ordered MgSe<sub>0.5</sub>Te<sub>0.5</sub> (#156), (11-20) surface, 6.6 Å thick | hybrid DFT (HSE06) | theoretical VBM–CBM gap: 3.42 eV